Calculated properties

With PET-OMAD-S (machine-learned potential), we obtain for SrCd2PbTeSe3 [Pm] an E_f of -0.81 eV/atom. With DFT-r2SCAN, we obtain for Hf2MnVPt4 [Cmmm] (on the lattice of Mo2MnVPt4) a DOS within ~0.2 eV of EF of 0.525 states/eV per atom, a spin polarization near the Fermi level of -17.25 % and a highest spin moment of any atom of 3.693 Bohr magnetons. Calculations on Mg2CdZnO4 [#121] with DFT-r2SCAN yield a calculated density of 4.709 g/cm3, a nearest-neighbor distance averaged over all atoms of 2.004 Å, an a-axis lattice constant of 4.708 Å, a unit-cell parameter c of 9.239 Å and a mean bond length between the O site and its 4 nearest neighbours of 2.030 Å. With TASK, we obtain for Mn2GeS4 [#121] a conduction-band effective mass of 0.83 m0. Calculations on GaAl3Sb4 [#25] with PET-MAD-S 1.6 (machine-learned potential) yield an E_f of -0.25 eV/atom. Calculations on BaPdZnIn [#160] with PET-MAD-S 1.6 (machine-learned potential) yield an E_f of -0.54 eV/atom. Calculations on SrGa2H6 [#160] with PET-MAD-S 1.6+D3(BJ) (machine-learned potential) yield a minimum optical phonon frequency ω_min at the Γ point (imaginary modes negative) of -491.5 cm^-1. With PET-OMat-S (machine-learned potential), we obtain for La3Ni2Au2 [#12] a bulk modulus B of 66 GPa.